When orthorhombic Cs<sub>2</sub>CdI<sub>4</sub> (cesium tetraiodocadmate) (space group Pnma, no. 62) is calculated with r2SCAN, the crystal density is 4.11 g/cm³, the formation energy with respect to competing phases is 6 meV atom⁻¹ and the cohesive energy per atom is 2.43 eV/atom.